Relaxed structures from a DFT study of these cases:
- O on N's site with added H near the interface of Al2O3 on GaN(0001)
- O on N's site near the interface of Al2O3 on GaN(0001)

They can include metastable forms and reference structures, such as a clean host or a free molecule. Learned potentials proposed many of the starting structures, and made any amorphous part.

A periodic cell (Al52Ga75H5N74O80), relaxed in r2SCAN:
286
Lattice="11.4785 0 0 -0.4415 11.47 0 -0.3313 -0.3754 23.6772" pbc="T T T"
N 7.854 5.501 0.032
N 0.795 10.096 0.047
N 8.732 2.458 0.112
N 2.524 4.012 0.058
N 10.948 4.788 0.116
N 6.53 0.174 0.236
N 0.329 1.69 0.187
N 4.747 6.272 0.166
N 1.676 7.066 0.248
N 6.956 8.563 0.152
N 3.898 9.367 0.183
N 10.037 7.841 0.298
N 9.15 10.903 0.287
Ga 5.15 1.487 0.671
Ga 2.15 2.202 0.692
Ga 7.347 3.743 0.676
Ga 4.307 4.471 0.74
Ga 10.468 3.01 0.766
Ga 1.22 5.243 0.79
Ga 9.568 6.008 0.798
Ga 6.552 6.756 0.775
Ga 3.473 7.576 0.816
Ga 0.336 8.362 0.836
Ga 5.657 9.829 0.834
Ga 2.541 10.63 0.752
Ga 10.963 11.341 0.808
Ga 8.288 0.734 0.858
Ga 8.676 9.094 0.89
N 5.169 1.438 2.664
N 2.096 2.193 2.662
N 10.483 2.962 2.713
N 7.379 3.728 2.674
N 4.296 4.488 2.701
N 1.211 5.254 2.732
N 9.589 6.014 2.746
N 6.514 6.787 2.734
N 2.527 10.613 2.714
N 10.939 11.366 2.747
N 8.268 0.685 2.784
N 3.422 7.558 2.75
N 0.336 8.326 2.767
N 8.703 9.088 2.812
N 5.63 9.847 2.77
Ga 3.414 0.928 3.342
Ga 5.622 3.212 3.332
Ga 2.538 3.966 3.343
Ga 6.487 0.177 3.375
Ga 0.337 1.691 3.356
Ga 8.706 2.48 3.37
Ga 10.916 4.744 3.368
Ga 7.82 5.497 3.367
Ga 4.744 6.269 3.36
Ga 1.655 7.037 3.384
Ga 10.04 7.799 3.393
Ga 6.938 8.563 3.42
Ga 3.851 9.345 3.384
Ga 0.781 10.102 3.41
Ga 9.161 10.878 3.406
N 6.488 0.16 5.327
N 3.399 0.911 5.304
N 0.32 1.673 5.314
N 8.705 2.454 5.325
N 5.618 3.213 5.295
N 2.529 3.956 5.293
N 10.893 4.731 5.311
N 7.811 5.509 5.322
N 4.728 6.279 5.314
N 1.634 7.019 5.322
N 10.034 7.795 5.342
N 3.838 9.33 5.336
N 6.937 8.573 5.367
N 0.76 10.081 5.353
N 9.157 10.862 5.354
Ga 5.158 1.436 5.941
Ga 4.29 4.492 5.929
Ga 1.19 5.226 5.932
Ga 8.261 0.664 5.962
Ga 2.08 2.183 5.962
Ga 10.478 2.947 5.964
Ga 7.378 3.727 5.957
Ga 9.579 6.014 5.966
Ga 6.489 6.782 5.975
Ga 3.385 7.538 5.973
Ga 0.324 8.286 6.002
Ga 8.719 9.072 5.992
Ga 5.598 9.848 5.982
Ga 2.518 10.602 5.984
Ga 10.925 11.361 5.994
N 1.159 5.162 7.846
N 8.258 0.646 7.916
N 5.141 1.441 7.888
N 2.07 2.163 7.925
N 10.472 2.919 7.921
N 7.378 3.728 7.914
N 4.288 4.508 7.882
N 9.561 6.013 7.919
N 6.483 6.799 7.932
N 3.353 7.531 7.918
N 0.321 8.261 7.947
N 8.725 9.067 7.949
N 5.579 9.857 7.942
N 2.5 10.59 7.941
N -0.547 11.334 7.952
Ga 6.473 0.195 8.542
Ga 8.702 2.431 8.534
Ga 5.597 3.222 8.504
Ga 2.53 3.961 8.5
Ga 10.868 4.724 8.539
Ga 4.698 6.305 8.534
Ga 6.939 8.598 8.543
Ga 3.395 0.897 8.561
Ga 0.309 1.642 8.593
Ga 7.802 5.521 8.569
Ga 10.049 7.772 8.607
Ga 3.801 9.299 8.565
Ga 0.754 10.024 8.614
Ga 9.159 10.858 8.586
Ga 1.594 6.912 8.697
N 5.599 3.25 10.447
N 6.448 0.282 10.491
N 3.371 0.911 10.521
N 8.714 2.448 10.473
N 2.579 3.992 10.469
N 10.833 4.758 10.512
N 7.764 5.541 10.547
N 4.703 6.356 10.495
N 6.939 8.667 10.492
N 3.797 9.344 10.532
N 9.176 10.882 10.537
N 0.302 1.627 10.585
N 10.052 7.763 10.578
N 0.768 9.993 10.598
Ga 1.231 5.378 10.833
Ga 7.372 3.71 11.043
Ga 5.588 9.967 11.03
Ga 2.078 2.223 11.098
Ga 10.457 2.95 11.105
Ga 4.341 4.554 11.057
Ga 6.476 6.875 11.125
Ga 8.728 9.116 11.14
Ga 8.248 0.677 11.189
Ga 5.089 1.527 11.162
Ga 2.495 10.616 11.214
Ga 9.51 6.015 11.269
Ga 3.499 7.626 11.315
Ga -0.554 11.282 11.298
Ga 0.266 8.297 11.4
O 1.766 7.087 11.897
H 8.255 0.605 12.723
O 1.002 4.856 12.701
O 5.321 10.212 12.849
O 1.863 2.298 12.945
O 7.324 3.305 12.863
O 4.919 4.801 12.898
O 6.554 7.391 12.928
O 4.66 1.992 12.991
O 8.936 9.023 12.983
O 10.4 2.932 13.065
O 9.037 6.144 13.142
O 4.069 7.62 13.107
O -0.316 10.733 13.109
O 2.519 10.803 13.091
O -0.05 7.906 13.252
Al 0.579 3.422 13.648
Al 0.87 6.403 13.561
Al 8.137 7.644 13.739
Al 5.672 3.308 13.761
Al 5.404 8.685 13.764
Al 8.755 2.932 13.897
Al 4.315 6.091 13.924
Al 4.098 11.074 13.999
Al 10.479 9.233 14.128
Al 3.057 2.324 14.29
Al 1.101 11.089 14.295
O 2.516 5.929 14.588
O 8.712 1.37 14.782
H 2.307 4.975 14.773
O -0.167 5.431 14.79
Al 9.496 5.789 14.902
O 6.872 8.619 14.934
O 5.621 0.593 15.007
O 4.198 3.601 14.97
O 4.376 9.569 14.995
O 3.203 0.707 15.132
O 9.01 4.109 15.139
O 9.512 7.696 15.129
O 0.512 0.831 15.174
O 6.729 3.03 15.233
O 1.532 3.195 15.188
O 0.681 9.592 15.225
O 9.434 10.319 15.282
Al 10.23 0.575 15.378
O 4.804 6.599 15.527
Al 7.106 1.228 15.626
O 7.503 6.012 15.698
Al 7.949 9.66 15.973
Al 6.443 7.326 16.243
Al 7.505 4.295 16.277
Al 2.858 6.621 16.367
Al 4.593 0.936 16.514
Al 0.759 2.134 16.58
Al 0.081 5.314 16.575
O 7.235 11.109 16.582
Al 4.399 4.009 16.706
O 1.036 6.789 16.693
O 2.785 8.332 16.722
Al 4.188 9.331 16.688
O 10.43 1.666 16.757
Al 1.004 8.795 16.792
O 9.894 5.886 16.916
Al 9.544 7.625 17.068
O 7.929 8.324 17.149
O 6.232 1.529 17.235
O 3.866 2.417 17.27
O 0.306 3.779 17.428
O 5.967 4.537 17.392
O 3.221 5.214 17.386
O 5.369 8.192 17.431
O 10.765 8.848 17.412
O 4.063 10.881 17.512
O 8.57 3.89 17.736
Al 9.542 2.483 17.996
Al 7.158 0.39 18.104
O 1.591 1.448 18.063
O 1.54 9.785 18.408
O 8.554 1.191 18.72
Al 9.103 5.375 18.706
Al 3.323 2.34 18.954
O 9.651 7.175 19
Al 10.357 9.411 19.045
Al 1.603 -0.027 19.094
Al 5.068 7.73 19.12
Al 5.905 4.653 19.215
O -0.579 11.112 19.202
Al 0.37 3.539 19.32
Al 2.924 5.362 19.346
O 5.961 10.819 19.299
O 10.613 2.27 19.407
O 2.19 3.698 19.387
O 10.737 4.979 19.445
O 4.647 6.044 19.386
O 1.643 6.67 19.423
O 8.753 10.15 19.373
Al 4.142 10.697 19.42
O 3.744 8.866 19.462
O 3.4 0.612 19.593
Al 1.926 8.477 19.646
Al 9.928 0.565 19.674
O 4.836 3.269 19.674
O 7.56 5.199 19.709
Al -0.226 6.698 19.835
Al 7.182 9.685 19.861
O 6.522 8.11 19.958
O 0.08 8.531 20.071
O 1.58 -0.29 21.105
O 6.744 2.087 21.333
O 0.544 3.642 21.289
O 3.044 5.179 21.291
O 3.982 10.65 21.349
O 9.371 0.669 21.399
O 3.411 2.293 21.549
Al 5.247 2.94 21.549
O 5.806 4.79 21.512
O 2.024 8.651 21.469
O 8.97 3.861 21.576
Al 7.609 5.143 21.647
O 10.776 6.334 21.564
O 7.277 9.774 21.635
Al 3.141 0.471 21.681
O 8.024 6.933 21.734
O 4.83 7.658 21.729
Al 2.243 3.663 21.834
O 10.046 9.287 21.777
Al 0.474 9.609 21.78
Al 8.352 2.148 21.908
Al 10.617 4.523 21.908
Al 6.64 8.09 21.897
Al 4.479 5.911 21.988
Al 3.653 9.014 22.006
Al 8.788 10.508 22.145
Al 9.627 7.549 22.152
H -0.027 1.29 22.843
H 6.235 -0.234 22.892
H 1.343 6.721 22.905
N 5.259 2.868 23.64
N 3.08 0.515 23.65

A periodic cell (Al52Ga75H4N74O80, charge -1), relaxed in HSE06:
285
Lattice="11.4785 0 0 -0.4415 11.47 0 -0.3313 -0.3754 23.6772" pbc="T T T"
N 7.849 5.498 0.035
N 0.789 10.091 0.045
N 8.729 2.455 0.116
N 2.522 4.008 0.053
N 10.943 4.785 0.1
N 6.951 8.559 0.15
N 6.527 0.17 0.236
N 0.326 1.686 0.186
N 4.74 6.269 0.167
N 1.672 7.065 0.248
N 3.892 9.364 0.173
N 10.03 7.837 0.298
N 9.143 10.897 0.283
Ga 5.147 1.484 0.668
Ga 2.149 2.199 0.684
Ga 7.344 3.741 0.672
Ga 4.302 4.469 0.737
Ga 2.538 10.626 0.742
Ga 10.468 3.011 0.758
Ga 1.214 5.239 0.778
Ga 9.567 6.002 0.788
Ga 6.547 6.753 0.769
Ga 3.469 7.574 0.812
Ga 0.33 8.358 0.832
Ga 5.651 9.825 0.826
Ga 10.957 11.337 0.801
Ga 8.286 0.73 0.856
Ga 8.671 9.09 0.886
N 5.171 1.438 2.662
N 2.099 2.192 2.655
N 10.487 2.963 2.707
N 7.381 3.727 2.671
N 4.298 4.488 2.697
N 1.213 5.254 2.722
N 9.592 6.013 2.738
N 6.515 6.786 2.729
N 3.424 7.559 2.746
N 2.529 10.614 2.706
N 10.941 11.367 2.74
N 8.272 0.685 2.781
N 0.338 8.327 2.763
N 8.705 9.089 2.808
N 5.631 9.848 2.764
Ga 3.416 0.928 3.339
Ga 5.625 3.213 3.329
Ga 2.54 3.966 3.337
Ga 6.49 0.177 3.371
Ga 0.341 1.692 3.352
Ga 8.711 2.482 3.366
Ga 10.919 4.744 3.363
Ga 7.824 5.498 3.361
Ga 4.747 6.27 3.356
Ga 1.658 7.037 3.379
Ga 10.043 7.798 3.387
Ga 6.941 8.563 3.413
Ga 3.852 9.347 3.379
Ga 0.783 10.104 3.406
Ga 9.166 10.878 3.403
N 6.498 0.166 5.321
N 3.406 0.917 5.298
N 0.331 1.677 5.307
N 8.717 2.46 5.318
N 5.627 3.217 5.289
N 2.538 3.958 5.283
N 10.901 4.733 5.303
N 7.822 5.512 5.314
N 4.737 6.282 5.308
N 1.643 7.023 5.315
N 10.044 7.798 5.334
N 3.844 9.336 5.328
N 0.769 10.088 5.347
N 9.171 10.866 5.348
N 6.948 8.575 5.357
Ga 5.165 1.441 5.941
Ga 4.296 4.495 5.926
Ga 1.199 5.226 5.925
Ga 8.275 0.67 5.957
Ga 2.088 2.189 5.964
Ga 10.49 2.95 5.965
Ga 7.388 3.73 5.955
Ga 9.589 6.017 5.962
Ga 6.5 6.784 5.969
Ga 3.395 7.543 5.97
Ga 0.334 8.293 5.997
Ga 8.732 9.076 5.987
Ga 5.609 9.851 5.97
Ga 2.527 10.611 5.984
Ga 10.937 11.369 5.998
N 1.172 5.162 7.831
N 8.282 0.656 7.904
N 5.152 1.449 7.885
N 2.082 2.174 7.921
N 10.49 2.921 7.918
N 7.393 3.734 7.906
N 4.298 4.513 7.873
N 9.578 6.02 7.91
N 6.502 6.803 7.919
N 3.371 7.541 7.911
N 0.337 8.274 7.938
N 8.747 9.074 7.939
N 5.598 9.861 7.92
N 2.514 10.606 7.936
N -0.085 -0.121 7.955
Ga 6.496 0.199 8.518
Ga 8.72 2.443 8.538
Ga 5.611 3.233 8.505
Ga 2.541 3.969 8.512
Ga 10.884 4.728 8.538
Ga 4.717 6.308 8.53
Ga 6.958 8.604 8.529
Ga 3.401 0.916 8.576
Ga 0.331 1.656 8.619
Ga 7.821 5.527 8.569
Ga 10.069 7.776 8.608
Ga 3.819 9.315 8.554
Ga 0.772 10.035 8.619
Ga 9.18 10.866 8.585
Ga 1.607 6.913 8.678
N 6.491 0.28 10.448
N 5.614 3.266 10.439
N 3.38 0.945 10.531
N 8.738 2.468 10.471
N 2.589 4.011 10.472
N 10.845 4.761 10.494
N 7.789 5.55 10.539
N 4.737 6.359 10.478
N 6.968 8.679 10.468
N 3.827 9.38 10.509
N 9.206 10.889 10.535
N 0.332 1.645 10.617
N 10.08 7.77 10.574
N 0.789 10.008 10.597
Ga 1.241 5.408 10.825
Ga 5.622 9.978 11.013
Ga 5.142 1.515 11.13
Ga 10.481 2.97 11.137
Ga 7.384 3.722 11.052
Ga 4.35 4.566 11.074
Ga 6.505 6.889 11.12
Ga 8.754 9.12 11.135
Ga 8.275 0.692 11.165
Ga 2.099 2.265 11.184
Ga 2.516 10.641 11.216
Ga -0.084 -0.176 11.308
Ga 9.54 6.017 11.27
Ga 3.546 7.655 11.281
Ga 0.293 8.311 11.41
O 1.814 7.166 11.839
H 8.288 0.641 12.705
O 0.974 4.966 12.665
O 5.37 10.233 12.828
O 7.313 3.332 12.867
O 4.824 4.756 12.928
O 6.638 7.438 12.891
O 4.861 1.78 12.957
O 1.864 2.468 13.025
O 4.175 7.623 13.026
O 8.996 9.021 12.974
O 10.392 3.003 13.078
O 9.066 6.134 13.14
O -0.281 10.741 13.12
O 2.533 10.842 13.089
O -0.005 7.908 13.257
Al 1.014 6.467 13.59
Al 8.19 7.649 13.729
Al 5.432 8.696 13.741
Al 5.619 3.233 13.751
Al 0.51 3.655 13.759
Al 8.736 2.927 13.892
Al 4.187 6.107 13.924
Al 4.147 11.172 13.92
Al 10.52 9.232 14.127
Al 1.125 11.08 14.332
Al 2.824 2.384 14.517
O 2.5 6.184 14.553
O 8.703 1.36 14.777
O -0.16 5.297 14.778
Al 9.498 5.755 14.9
O 6.89 8.618 14.927
O 4.364 9.587 14.939
O 4.16 3.495 14.981
O 5.613 0.56 15.074
O 8.986 4.086 15.15
O 9.542 7.657 15.126
O 3.153 0.727 15.163
O 6.71 3.011 15.228
O 0.686 9.569 15.234
O 0.489 0.759 15.252
O 1.377 3.149 15.317
O 9.428 10.289 15.274
Al 10.203 0.543 15.392
O 4.865 6.568 15.474
Al 7.098 1.229 15.643
O 7.534 6.002 15.731
Al 7.946 9.65 15.981
Al 6.425 7.301 16.194
Al 7.486 4.282 16.27
Al 2.756 6.586 16.277
Al 4.575 0.921 16.527
Al 0.673 2.075 16.649
Al 0.081 5.249 16.57
Al 4.16 9.304 16.623
O 7.265 11.117 16.595
Al 4.362 4.006 16.687
O 0.966 6.765 16.703
O 2.764 8.292 16.737
O 10.371 1.61 16.799
Al 0.99 8.761 16.795
O 9.902 5.853 16.922
Al 9.548 7.596 17.047
O 7.944 8.318 17.146
O 6.218 1.514 17.259
O 3.844 2.408 17.292
O 5.937 4.512 17.38
O 3.186 5.217 17.362
O 5.366 8.192 17.393
O 10.755 8.831 17.419
O 0.211 3.739 17.5
O 4.038 10.843 17.499
O 8.544 3.874 17.747
Al 9.522 2.478 18.03
Al 7.151 0.377 18.11
O 1.555 1.44 18.12
O 1.525 9.771 18.427
Al 9.092 5.357 18.703
O 8.526 1.185 18.76
Al 3.308 2.333 18.972
O 9.647 7.145 18.997
Al 10.345 9.394 19.043
Al 1.586 -0.048 19.122
Al 5.055 7.718 19.07
Al 5.888 4.642 19.191
O -0.597 11.092 19.227
Al 2.909 5.36 19.312
O 5.945 10.793 19.287
O 10.585 2.246 19.446
Al 0.346 3.514 19.353
O 2.175 3.697 19.396
O 4.635 6.034 19.367
O 1.616 6.655 19.427
O 8.742 10.133 19.39
Al 4.121 10.666 19.39
O 10.695 4.949 19.52
O 3.732 8.837 19.472
O 3.395 0.596 19.595
Al 1.911 8.457 19.644
Al 9.905 0.543 19.686
O 4.828 3.267 19.686
O 7.538 5.184 19.708
Al -0.245 6.683 19.838
Al 7.164 9.663 19.852
O 6.49 8.096 19.952
O 0.061 8.516 20.08
O 1.576 -0.302 21.11
O 0.539 3.622 21.303
O 3.038 5.175 21.287
O 3.972 10.634 21.338
O 9.35 0.653 21.412
O 6.732 2.087 21.353
O 3.404 2.283 21.543
Al 5.239 2.944 21.548
O 5.794 4.786 21.528
O 2.01 8.638 21.467
O 8.952 3.853 21.586
Al 7.594 5.133 21.64
O 10.772 6.34 21.578
O 7.265 9.753 21.627
Al 3.143 0.457 21.668
O 8.013 6.924 21.731
O 4.822 7.646 21.743
Al 2.243 3.661 21.822
O 10.036 9.278 21.786
Al 0.464 9.595 21.775
Al 8.341 2.141 21.913
Al 10.604 4.524 21.877
Al 6.624 8.075 21.889
Al 4.468 5.903 21.986
Al 3.643 9.002 21.988
Al 8.772 10.491 22.139
Al 9.614 7.543 22.154
H -0.031 1.288 22.845
H 6.231 -0.237 22.895
H 1.337 6.723 22.908
N 3.08 0.511 23.645
N 5.252 2.865 23.647
